First-principles data

MACE-MPA-0 (machine-learned potential) predicts that AlScSe2Te (Imm2) has an energy of mixing from Sc2Se2Te and Al2Se2Te in the Immm structure of 25.33 meV/atom.